DFT results

According to DFT-HSE06, MgIr<sub>2</sub>Sn<sub>2</sub> (Pmmn, orthorhombic) has a N(E) within ~0.2 eV of E<sub>F</sub> of 0.326 states/eV per atom.
According to HISS, MAX-phase Zr<sub>2</sub>InN (-0.8% (0001) biaxial strain) has a N(E) within ~0.2 eV of E<sub>F</sub> of 0.339 states/eV per atom, a strain energy of 2.207 meV atom⁻¹ and an average in-plane stress (tensile positive) of -2.249 GPa.
At the DFT-PBEsol level, BaPd<sub>2</sub>Sb<sub>2</sub> (I4/mmm, tetragonal) (+2.4% uniaxial deformation along [100]) shows a N(E) within ~0.2 eV of E<sub>F</sub> of 0.411 states/eV per atom, a strain energy of 4.253 meV atom⁻¹ and a σ<sub>uniaxial</sub> (tensile > 0) of 2.361 GPa.
At the r²SCAN+rVV10 level, 1T-TaTe2 (P-3m1) shows a N(E) within ~0.2 eV of E<sub>F</sub> of 0.579 states/eV per atom, an average band velocity magnitude at E<sub>F</sub> of 5.161 10⁵ m/s and a structural energy difference relative to the P63/mmc form of 8.85 meV atom⁻¹.
At the DFT-HSE06 level, UIrGa<sub>5</sub> (P4/mmm, tetragonal) (+0.5% uniaxial deformation along [100]) shows a N(E) within ~0.2 eV of E<sub>F</sub> of 0.466 states/eV per atom, a strain energy of -1.564 meV atom⁻¹ and a σ<sub>uniaxial</sub> (tensile > 0) of 0.081 GPa.
According to LDA (VWN), Ag<sub>2</sub>Te<sub>2</sub>Se (C2/m, monoclinic) (-4.5% (001) biaxial strain) has a N(E) within ~0.2 eV of E<sub>F</sub> of 0.482 states/eV per atom.
According to BEEF-vdW, Y<sub>3</sub>Pt<sub>2</sub>Ni<sub>3</sub> (P-62m, hexagonal) has a N(E) within ~0.2 eV of E<sub>F</sub> of 0.479 states/eV per atom.
At the DFT-HSE06 level, Sc<sub>2</sub>Rh<sub>4</sub>Au<sub>2</sub>B (I4/mmm, tetragonal) shows a N(E) within ~0.2 eV of E<sub>F</sub> of 0.253 states/eV per atom.
At the DFT (LDA) level, Sc3NiZn2 (P4/mmm) shows a N(E) within ~0.2 eV of E<sub>F</sub> of 0.759 states/eV per atom.
According to DFT-PBEsol, Ba2Pd6GaAs (R-3m) (-0.5% uniaxial strain along [0001]) (remark: doubtful: the average over energy may be far from the value at the Fermi level itself, and can even change the other way) has a N(E) within ~0.2 eV of E<sub>F</sub> of 0.319 states/eV per atom.
At the DFT-PBEsol level, HoMg<sub>2</sub> (Fd-3m, cubic) shows a N(E) within ~0.2 eV of E<sub>F</sub> of 6.354 states/eV per atom, a spin polarisation in the vicinity of the Fermi level of -88.88 % and a largest atomic spin magnetic moment of 3.441 μB.
At the r²SCAN+rVV10 level, Mn<sub>2</sub>CrGeS<sub>6</sub> (R3, rhombohedral) shows a N(E) within ~0.2 eV of E<sub>F</sub> of 0.276 states/eV per atom, a spin polarisation in the vicinity of the Fermi level of 41.19 % and a largest atomic spin magnetic moment of 3.892 μB.
According to DFT-PBEsol, BaWAs3 (C2/m) has a N(E) within ~0.2 eV of E<sub>F</sub> of 0.421 states/eV per atom.
According to LDA (VWN), HgScAu (P-62m, hexagonal) has a N(E) within ~0.2 eV of E<sub>F</sub> of 0.722 states/eV per atom.
At the DFT-PBEsol level, Sc2TeS (R3m) (+2% biaxial strain in the (10-10) plane, other dimensions held) (remark: doubtful: the k-mesh, or the interpolation on it, may be too coarse) shows a N(E) within ~0.2 eV of E<sub>F</sub> of 0.234 states/eV per atom and an average band velocity magnitude at E<sub>F</sub> of 2.829 10⁵ m/s.
According to PBEsol+SOC, Co<sub>3</sub>Ni<sub>2</sub> (P4/mmm, tetragonal) (+1.5% (110) biaxial strain) has a N(E) within ~0.2 eV of E<sub>F</sub> of 1.113 states/eV per atom, a largest atomic spin magnetic moment of 1.689 μB and a maximum absolute local orbital moment of 0.073 μB.
According to DFT-PBEsol, Nb5Ni2 (I4/mmm) (at 8 GPa) has a N(E) within ~0.2 eV of E<sub>F</sub> of 0.976 states/eV per atom.
According to DFT (LDA), TaRh (Cmmm, orthorhombic) (remark: doubtful: the average over energy may be far from the value at the Fermi level itself, and can even change the other way) has a N(E) within ~0.2 eV of E<sub>F</sub> of 0.838 states/eV per atom.
At the N12-SX level, Mg3La4Sn (R-3m) shows a N(E) within ~0.2 eV of E<sub>F</sub> of 0.689 states/eV per atom.
At the rMS-RPBEl level, infinite-layer SrCuO2 (P4/mmm) (+1.5% uniaxial strain along [001]) shows a N(E) within ~0.2 eV of E<sub>F</sub> of 0.177 states/eV per atom, an average band velocity magnitude at E<sub>F</sub> of 6.898 10⁵ m/s, a strain energy of 1.323 meV atom⁻¹ and a σ<sub>uniaxial</sub> (tensile > 0) of 2.278 GPa.
According to DFT-PBEsol, Co<sub>5</sub>Pt<sub>2</sub> (C2/m, monoclinic) has a N(E) within ~0.2 eV of E<sub>F</sub> of 1.014 states/eV per atom, a spin polarisation in the vicinity of the Fermi level of -68.44 % and a largest atomic spin magnetic moment of 1.773 μB.
According to LAK, Ca3PdGa3Ge2 (P-62m) (+1% biaxial strain in the (0001) plane) has a N(E) within ~0.2 eV of E<sub>F</sub> of 0.291 states/eV per atom.
At the DFT-PBEsol level, TiPdSi (P-62m, hexagonal) shows a N(E) within ~0.2 eV of E<sub>F</sub> of 0.556 states/eV per atom, an isotropic shear modulus μ (Hill approximation) of 88.11 GPa, a Young's modulus E in the Hill approximation of 227.6 GPa, a structural energy difference relative to the Pnma form of 36.59 meV atom⁻¹, a Poisson's ratio (Hill) of 0.291 and a polycrystalline longitudinal elastic wave velocity v<sub>l</sub> of 6.555 km/s.
At the vdW-DF3-opt1 level, MgPd<sub>3</sub> (Pmmn, orthorhombic) (at p = 6 GPa) shows a N(E) within ~0.2 eV of E<sub>F</sub> of 0.729 states/eV per atom.